We ran GFN1-xTB (tight binding) on HfTi3O8 (P-4m2) (+6.75% shear strain between [110] and [001]) and found that its shear component of the stress tensor is 1.951 GPa.

When a sheet of WPI (-3% biaxial strain in its plane) is calculated with PBE (remark: doubtful), the work function is 2.97 eV.

We ran rigid-ion Morse (force field) on Mg2SnGeO6 (Cm) (-0.8% biaxial strain in the (100) plane) and found that its energy difference ΔE with respect to the unstrained lattice is 0.957 meV/atom and its average of the two in-plane principal stresses (tension taken as positive) is -1.652 GPa.

We ran MACE-MPA-0+D3(BJ) (machine-learned potential) on ordered In$_{0.25}$Ga$_{0.75}$Se$_{0.75}$S$_{0.25}$ (P3m1, No. 156) (at 3 GPa) and found that its volume per atom is 23.0 Å³/atom.